At the r²SCAN level, NbTaSi2 (R-3m) shows a mass per unit volume of 8.099 g/cc, a mean distance to the closest neighbouring atom of 2.565 Å, a cell length a of 3.632 Å, a unit-cell edge length c of 17.77 Å and a mean distance d_avg of the 6 nearest atoms from the Nb site of 2.571 Å.
According to GGA-PBEsol, Ga4PAs2Sb (Pm) (-1% biaxial strain in the (100) plane) has an E(ε) − E(0) of 2.447 meV atom⁻¹ and a mean in-plane stress (negative in compression) of -1.569 GPa.
At the DFT-LDA level, Ga3InS4 (P3m1) shows a directionally averaged hole effective mass (harmonic mean) of 0.321 m_e.
According to MACE-MPA-0 (machine-learned potential), Fe4InAuSe8 (F-43m) (remark: without LO-TO splitting) has a highest phonon wavenumber at q = 0 (without LO–TO splitting) of 196 1/cm.
At the SevenNet-0 (machine-learned potential) level, NbTiSr2O6 (P4/mmm) (+3% uniaxial strain along [100], other dimensions held) shows an E(ε) − E(0) of 9.831 meV atom⁻¹ and a uniaxial stress (+ tensile, − compressive) of 7.797 GPa.
At the GW (G₀W₀@PBE) level, InCsO2 (P6_3/mmc) (at 16 GPa) shows a computed minimum direct band gap of 4.130 eV.
According to MACE-MPA-0 (machine-learned potential), Co3Pt2Fe2 (I4/mmm) (+3% biaxial strain in the (100) plane) has an average volume per atom of 13.4 Å³/atom.
According to RPBE, SnNaP (P6_3mc) has a Voigt–Reuss–Hill shear modulus of 14.91 GPa, a modulus of elasticity (Hill average) of 37.13 GPa, an elastic stiffness c11 of 67.04 GPa, an elastic stiffness c12 of 12.65 GPa and an elastic stiffness c13 of 9.81 GPa.
According to GGA-PBEsol, MoVN2 (P3m1) (-1.5% biaxial strain in the (0001) plane) has an average DOS within approximately ±0.2 eV of the Fermi level of 0.379 states/eV per atom, an E(ε) − E(0) of 9.909 meV atom⁻¹ and a mean in-plane stress (negative in compression) of -11.64 GPa.
According to GGA-PBE, YCuS2 (I-42d) has a computed bandgap energy of 1.40 eV.
At the MS2 level, a sheet of GeC (-0.8% uniaxial strain along a shortest lattice vector) shows an electron affinity (EA) of 2.61 eV.
At the GGA-PBE level, a sheet of ScGe2SbS5 (+1% uniaxial strain along a shortest lattice vector) shows an E(ε) − E(0) of 0.000 meV atom⁻¹ and a uniaxial stress as force per unit width (positive for tension) of 1.186 N/m.
At the GGA-PBE level, AgYCs2F6 (Fm-3m) (+4.5% biaxial strain in the (110) plane) shows an electron band mass of 0.59 m_e.
According to GGA-PBEsol, ZnCdGeO4 (Imma) has a computed bandgap energy of 0.72 eV.
According to AM05, NbScSr2O6 (P4/mmm) has an electron band mass of 0.41 m_e.
According to PET-OMat-S (machine-learned potential), Mn2SeTe (P3m1) (remark: not the ground state; without LO-TO splitting) has a highest phonon wavenumber at q = 0 (without LO–TO splitting) of 204 1/cm.